Calculated properties

| Formula | System | Theory | Remark | Energy relative to the bulk β (C2/m) phase and free H2O at 0 K [meV per cation] |
|---|---|---|---|---|
| free-standing β-Ga2O3 (-201) slab (C2/m phase) with 6 cation layers | indexed with a = 12.2 Å, b = 3.0 Å, c = 5.8 Å, (2×1) slab, each surface with 6 adsorbed H2O per 45 Å² | r²SCAN+rVV10 | not checked against measurements | -272.1 |